Computed values

Crystal; Space group; System; Theory; Result
CdZnSb4; P41; temperature: 600, bands: hse06, doping: 19; Boltzmann transport at a constant relaxation time (r2SCAN's bands fitted to HSE06's, with spin-orbit coupling); "Seebeck coefficient at 600 K and a hole concentration of 10¹⁹ cm⁻³ in the constant relaxation time approximation 374 μV K⁻¹; m*_cond (10¹⁹ holes/cm³, 600 K) 0.97 m_e; N_v*K* (p-type, 10¹⁹ cm⁻³, 600 K) 0.9; p-type PF_max (600 K, τ = 10 fs) 9.8 μW/(cm K²); p-type PF_max (best axis, 600 K, τ = 10 fs) 12.3 μW/(cm K²); ratio of the maximum p-type power factor along the best axis to the worst-axis power factor at the same carrier concentration and 600 K 2.6"
In3S4; Cmmm; (210) surface; r2SCAN; E_vac − E_F 4.83 eV
monoclinic RbTlCdS3; Cc; -; HSE06; computed direct band gap 2.14 eV
tetragonal Pd3Zn (110); P4/mmm; -; LDA; surface energy γ 1.97 J m-2
BaGa(BO3)F2; P63/m; -; HSE06; computed direct band gap 7.59 eV
hexagonal ordered In0.5Ga0.5Se (0001); P-6m2; -; r2SCAN+rVV10; surface energy γ 0.13 J m-2
monoclinic Zn16Zr15TiN32; Pm; -; r2SCAN; "highest piezoelectric coupling k² for thickness-shear vibration 25.8 %; maximum effective transverse piezoelectric coefficient e31,f 2.15 C/m²; maximum energy harvesting figure of merit e31,f²/ε 26.8 GPa"
NaCl-type BaTe; -; carriers: holes, per-atom: 0.1; r2SCAN; "r2SCAN-calculated critical temperature for superconductivity at a hole doping level of 0.1 per atom 0.0 K; superconducting T_c from an anisotropic r2SCAN calculation at a hole concentration of 0.1 per atom 0.0 K; λ (r2SCAN, 0.1 holes/atom) 0.14; r2SCAN logarithmically averaged phonon energy ħω_log at a doping of 0.1 holes per atom 7.1 meV"
monoclinic Pb2Mn3Se3Br4; C2/m; -; r2SCAN+U+rVV10; volume 25.9 Å³/atom
cubic Sc3Co4Ag; Im-3m; -; r2SCAN; "volumetric mass density 6.60 g/cc; formation energy ΔE_cp relative to the most competing phases 235 meV per atom; cohesive energy 4.29 eV atom⁻¹; total DOS at the Fermi energy 0.18 per eV per atom"
hexagonal Li2Hg (0001); P6222; -; r2SCAN; surface energy γ 0.59 J m-2
orthorhombic Ta4MoReN4 (010); Cmmm; -; r2SCAN; surface energy γ 1.46 J m-2
tetragonal CaHf3S6 (001); I41/amd; -; r2SCAN+rVV10; surface energy γ 0.74 J m-2
orthorhombic Ba3Ge; Cmcm; -; r2SCAN+rVV10; "rigidity modulus 10 GPa; E 24 GPa"
trigonal Ta6Si2O11; P-3m1; -; r2SCAN; "volumetric mass density 10.12 g/cc; formation energy ΔE_cp relative to the most competing phases 129 meV per atom; cohesive energy 7.16 eV atom⁻¹"
BeSiP2; Pmc21; -; HSE06; computed direct band gap 1.89 eV